First-principles data

r2SCAN run on Sc4AlB6 (Cmmm) finished: density = 3.54 g/cm³, energy above competing phases = 29 meV/atom, cohesive energy = 5.96 eV/atom, states at Fermi level = 0.32 per eV per atom
r2SCAN run on hexagonal OsB₂ finished: formation energy = -0.22 eV/atom
PBEsol run on Ni₅CoFe₄ (P4/m, no. 83) finished: phonon-limited resistivity at 300 K along the best direction = 2.19 μΩ cm, mean spin polarisation of a current that phonons alone scatter = 91 %, size of the mean spin polarisation of a current that phonons alone scatter = 91 %, largest spin polarisation along any direction of a current that phonons alone scatter = 93 %
r2SCAN run on Nb₂Ba₅O₉ (P6₃/mmc, no. 194) finished: largest atomic moment = 0.03 μB, magnetisation = 0.00 T
r2SCAN run on LiIn2Pb (P4/mmm) finished: bulk modulus = 40 GPa
r2SCAN run on V3NiB5 (Cmcm) (remark: the magnetic order is undecided) finished: magnetic moment = 0.02 μB/atom
r2SCAN run on ZnLa₂BaO₅ (I4/mcm, no. 140) finished: density = 6.74 g/cm³, energy above competing phases = -18 meV/atom, cohesive energy = 5.91 eV/atom
HSE06 run on ordered Mg₀.₅Cd₀.₅S (P3m1, no. 156) finished: calculated band gap = 2.64 eV